Computed values

Task: estimate the HSE06 + spin-orbit coupling result for AlGaN (Al fraction 0.5)/AlN on AlN(0001).
Answer: electron barrier from the first layer into the second 0.818 eV, computed first layer's gap 4.367 eV and computed second layer's gap 5.636 eV

Task: estimate the HSE06 + spin-orbit coupling result for CdTe/InSb on CdTe(110) (remark: this method failed a lab check: barrier for electrons).
Answer: electron barrier from the first layer into the second -0.482 eV